clean monoclinic HfO2(-111) slab, F atom (bonded to C, and to Hf of the surface; one of 2 alike) of intact adsorbed octafluorocyclobutane, surface coverage 0.76 nm⁻²; r2SCAN ΔSCF on r2SCAN+rVV10 geometries (remark: its lab check passed, but had no case like this); F 1s core-electron binding energy (CEBE) from the adsorbate-free substrate's vacuum level on a scale anchored to one measured line: 694.22 eV
amorphous Al2O3 with 7.2 F per nm², surface F atom (bonded to Al; 0.4 Å above the adsorbate-free surface's top heavy atom) beside intact adsorbed ClF3, coverage 0.90 per nm²; PBEsol ΔSCF on r2SCAN+rVV10 geometries (remark: its lab check passed, but had no case like this; one small patch, and a learned potential made the glass; the surface is metastable, as it has a lower form; partly dissociated, with a bond stretched by over 18%; a bond of the surface opens); F 1s core-electron binding energy (CEBE) from the adsorbate-free substrate's vacuum level on a scale anchored to one measured line: 692.15 eV